DFT results

With r²SCAN, we obtain for AlCuRu₈ (P2/m) a volume of 13.4 Å³/atom.
Calculations on TcTa₇LaSr₁₅O₂₄N₈ (P1) with r2SCANh yield a volume of 14.6 Å³/atom.